IrGa4Al [I4/mcm], Li substituting for Ga, 1 in 16 by SOGGA => density of states within about 0.4 eV of the Fermi level 0.364 states/eV per atom
Ta3V4Sn [P4/mmm], neutral Ta vacancy (site 3 of 3), 32-atom cell, from the pure elements by PBEsol => formation energy 3.1 eV
ScPt12Sn3 [P4/mmm], Sc(Sn) (q = 0) center (site 1 of 2), 32-atom simulation cell by r2SCAN+D3(BJ)-ATM => density of states within about 0.4 eV of the Fermi level 0.467 states/eV per atom
SrCu4Ga4 [I4/m], (101) surface, 7.9 Å film by BLYP (remark: doubtful: it includes the strain energy of another functional's geometry) => surface energy 0.6 J/m2
GeSi5 [Pmm2], B(Si) center (site 3 of 7), 2.5% B doping by r2SCAN => lattice constant a 3.842 Å, lattice constant b 11.57 Å, lattice constant c 5.446 Å, mean distance from the doped site to its 4 nearest neighbours 2.104 Å, change in volume per atom -1.801 %
Ag2Se(010) [Pnma], slab thickness = 4.8 Å by r2SCAN+D3(BJ)-ATM => ionization energy 5.8 eV
Cu2ZnSnSe4 [I-42m], Zr(Cu) center, 1 out of 10 by r2SCAN+D3(BJ)-ATM (remark: doubtful: the moment doesn't fit the electron count, so bands are partly filled on this k-mesh) => net spin moment of the cell 0.559 μB, largest spin moment on one atom 0.222 μB
Mg3TiNi4 [P4/mmm] by PET-OMat-S (machine-learned potential) => volume 14 Å³/atom